{"compound": "ternary skutterudite Ge3Ir2S3(10-11) slab", "space_group": "R-3, rhombohedral", "method": "r²SCAN", "remark": "may be polar", "surface energy [J/m2]": 1.10}
{"compound": "half-Heusler ScNiBi", "space_group": "F-43m", "system": "(100) surface, no spin", "method": "r2SCAN+rVV10", "remark": "may be polar", "surface energy [J/m2]": 1.62}
{"compound": "RbScF4(010) slab", "space_group": "Pmmn, orthorhombic", "method": "r2SCAN+rVV10", "surface energy [J/m2]": 0.58}
{"compound": "LaGaSe2(0001) slab", "space_group": "R-3m, rhombohedral", "method": "r²SCAN", "surface energy [J/m2]": 0.08}
{"compound": "bcc cobalt(211) slab", "method": "r²SCAN", "surface energy [J/m2]": 2.73, "experimental value": "Co (phase not stated): mean surface energy = 2.282 J/m² (high temperature, printed temperature unit doubtful)"}
{"compound": "lanthanum copper oxytelluride(103) slab", "space_group": "P4/nmm, tetragonal", "method": "r2SCAN+rVV10", "surface energy [J/m2]": 0.85}
{"compound": "Ca2HgZnS4", "space_group": "I-4", "system": "(110) surface", "method": "r²SCAN", "surface energy [J/m2]": 0.56}
{"compound": "InSbTe(001) slab", "space_group": "Pnma, orthorhombic", "method": "r2SCAN+rVV10", "surface energy [J/m2]": 0.42}
{"compound": "BiAlTeO6(10-10) slab", "space_group": "P312, trigonal", "method": "r²SCAN", "surface energy [J/m2]": 1.06}
{"compound": "As16S17(11-1) slab", "space_group": "P2, monoclinic", "method": "r2SCAN+rVV10", "surface energy [J/m2]": 0.14}
{"compound": "BaPdGe2", "space_group": "Cmcm", "system": "(111) surface", "method": "r²SCAN", "surface energy [J/m2]": 0.65}
{"compound": "PdAsSe", "space_group": "P213", "system": "(201) surface", "method": "PBEsol", "surface energy [J/m2]": 0.80}
{"compound": "Nb4CoSi(102) slab", "space_group": "P4/mcc, tetragonal", "system": "spin-unpolarized", "method": "r²SCAN", "surface energy [J/m2]": 2.68}
{"compound": "MgCuAs(101) slab", "space_group": "Pnma, orthorhombic", "method": "r²SCAN", "surface energy [J/m2]": 0.80}
{"compound": "CaGa2Te4", "space_group": "Cccm", "system": "(010) surface", "method": "r²SCAN", "surface energy [J/m2]": 0.29}
{"compound": "double perovskite Mn2CrSbO6(011) slab", "method": "r2SCAN+U", "surface energy [J/m2]": 1.24}
{"compound": "InGaSnO5(10-1) slab", "space_group": "P2/m, monoclinic", "method": "r²SCAN", "surface energy [J/m2]": 0.98}
{"compound": "antifluorite K2O", "space_group": "Fm-3m", "system": "(331) surface", "method": "r²SCAN", "surface energy [J/m2]": 0.33}
{"compound": "BaMg5Al2(110) slab", "space_group": "Immm, orthorhombic", "method": "r²SCAN", "surface energy [J/m2]": 0.78}
{"compound": "zinc orthotitanate(201) slab", "space_group": "C2/m, monoclinic", "method": "r²SCAN", "surface energy [J/m2]": 0.93}
{"compound": "ordered Bi2Te1.5Se1.5(10-17) slab", "space_group": "R3m, rhombohedral", "method": "r2SCAN+D4", "surface energy [J/m2]": 0.44}
{"compound": "SrCdBi2(114) slab", "space_group": "I4/mmm, tetragonal", "method": "r2SCAN+rVV10", "surface energy [J/m2]": 0.69}
{"compound": "AgAsS2(4-1-32) slab", "space_group": "R-3, rhombohedral", "method": "r2SCAN+rVV10", "surface energy [J/m2]": 0.44}
{"compound": "Mg2Ni2Sn(01-12) slab", "space_group": "P-3m1, trigonal", "system": "spin-unpolarized", "method": "r2SCAN+rVV10", "surface energy [J/m2]": 1.25}